Computed values

RPBE ΔSCF on r2SCAN+rVV10 geometries run on adsorbate-free Rh(111), Cu atom (in C5H7CuO2; bonded to 2 O, and to 3 Rh of the surface) of the adsorbed product of the step Cu(acac)2 → Cu(acac)* + acac*, surface concentration Γ = 1.01 nm⁻² (remark: not checked against measurements; the product may have lower forms; less sure for a transition metal in a compound) finished: core-level Cu 2p3/2 binding-energy shift (relative to Cu bonded to 2 O and 2 C in gaseous Cu(hfac)(vtms), after adding the adsorbate-free surface's work function) = -3.01 eV